TiRh₂(100) (Pnma), film thickness 10.5 Å by LDA (remark: doubtful: it includes the strain energy of another functional's geometry) → surface formation energy 3.0 J m-2
IrPTe(001) (P2₁/c), film thickness 12.1 Å by optPBE-vdW → surface formation energy 1.1 J m-2